First-principles data

## tungsten phosphide (space group P6̄m2), -1% uniaxial strain parallel to [112̄0]
DFT (PBE) results
unit-cell parameter a: 3.246 Å
unit-cell edge length c: 3.221 Å
density: 12.22 g cm⁻³
mean nearest-neighbor separation: 2.465 Å
shortest W nearest-neighbour distance: 2.465 Å
maximum first-shell W–neighbour separation r_max: 2.470 Å
experiment: unstrained WP (MnP-type, Pnma): density 12.3 g/cm³

## In₄GaAs₃Sb₂ (space group Cm), biaxial ε_∥ = +1.6%, (010) plane
DFT (PBEsol) results
unit-cell parameter a: 14.73 Å
lattice parameter b: 4.324 Å
unit-cell edge length c: 10.85 Å
density: 5.510 g cm⁻³
mean nearest-neighbor separation: 2.634 Å
shortest Sb nearest-neighbour distance: 2.684 Å

## Eu₃Au₈Sn₄ (space group P6₃mc)
PBE+U results
unit-cell parameter a: 9.931 Å
unit-cell edge length c: 8.337 Å

## SrAuMnAs₂ (space group I4̄m2)
DFT (PBEsol) results
unit-cell parameter a: 4.149 Å
unit-cell edge length c: 12.16 Å
density: 7.767 g cm⁻³
mean nearest-neighbor separation: 2.724 Å

## Ni₅Zn₂B₂As (space group P4/mbm)
DFT (PBE) results
unit-cell parameter a: 8.712 Å
unit-cell edge length c: 2.870 Å

## AuAg (space group R3̄m)
DFT (PBE) results
unit-cell parameter a: 2.943 Å
unit-cell edge length c: 14.27 Å
density: 14.18 g cm⁻³
mean nearest-neighbor separation: 2.923 Å
min. NN distance for Au: 2.923 Å

## CdZn₃S₂Te₂ (space group P4̄m2), biaxial ε_∥ = +0.8%, (001) plane
DFT (PBE) results
unit-cell parameter a: 4.220 Å
unit-cell edge length c: 11.73 Å
density: 4.988 g cm⁻³
mean nearest-neighbor separation: 2.532 Å
shortest S nearest-neighbour distance: 2.427 Å
maximum first-shell S–neighbour separation r_max: 2.440 Å

## MgZnO₂ (space group P3m1), -0.5% uniaxial strain parallel to [11̄00]
DFT (PBE) results
unit-cell parameter a: 3.289 Å
unit-cell edge length c: 5.216 Å
density: 4.121 g cm⁻³
mean nearest-neighbor separation: 1.994 Å
shortest Zn nearest-neighbour distance: 2.007 Å
maximum first-shell Zn–neighbour separation r_max: 2.009 Å